Simulation summary

trigonal ReRu (space group P3m1, no. 156) by r²SCAN => DOS within ~0.2 eV of EF 0.717 states/eV per atom
cubic CoRh2 (space group Fm-3m, no. 225) by r²SCAN => DOS within ~0.2 eV of EF 0.990 states/eV per atom, mean Fermi velocity ⟨vF⟩ 3.728 10⁵ m/s, degree of spin polarisation around EF -20.90 %, highest spin magnetic moment among all atomic sites 2.263 Bohr magnetons
tetragonal CsN2 (space group I4/mmm, no. 139) by GGA-PBEsol => DOS within ~0.2 eV of EF 0.626 states/eV per atom, mean Fermi velocity ⟨vF⟩ 3.823 10⁵ m/s
orthorhombic WTi3Si4 (space group Pmm2, no. 25), +0.5% biaxial strain in the (001) plane by GGA-PBE => DOS within ~0.2 eV of EF 0.495 states/eV per atom, ΔE vs. the undeformed cell 0.520 meV per atom, mean biaxial stress (tension positive) 1.459 GPa
Cu2MgHfS4 (space group P-3m1) by r²SCAN => DOS within ~0.2 eV of EF 0.461 states/eV per atom
tetragonal In2SbBi (space group P4mm, no. 99), +2.4% biaxial strain in the (110) plane by revTPSS (remark: doubtful) => DOS within ~0.2 eV of EF 0.310 states/eV per atom
half-Heusler HoPtSb by r²SCAN => DOS within ~0.2 eV of EF 2.030 states/eV per atom, mean Fermi velocity ⟨vF⟩ 0.935 10⁵ m/s, degree of spin polarisation around EF -89.36 %, highest spin magnetic moment among all atomic sites 3.646 Bohr magnetons
ZrTiSe4 (space group I-4m2), +1.5% biaxial strain in the (001) plane by revPBE (remark: doubtful) => DOS within ~0.2 eV of EF 0.209 states/eV per atom
rhombohedral TiMoC2 (space group R-3m, no. 166), at 9 GPa by GGA-PBE => DOS within ~0.2 eV of EF 0.323 states/eV per atom, mean Fermi velocity ⟨vF⟩ 5.404 10⁵ m/s
AlB2-type ScB2 (space group P6/mmm) by optB86b-vdW => DOS within ~0.2 eV of EF 0.309 states/eV per atom, mean Fermi velocity ⟨vF⟩ 5.953 10⁵ m/s
HfTa2Nb2N5 (space group I4/mmm) by GGA-PBE => DOS within ~0.2 eV of EF 0.360 states/eV per atom
YSnPBr (space group R3m), on the lattice of LuSnPBr by r2SCAN+rVV10 => DOS within ~0.2 eV of EF 0.917 states/eV per atom, mean Fermi velocity ⟨vF⟩ 1.951 10⁵ m/s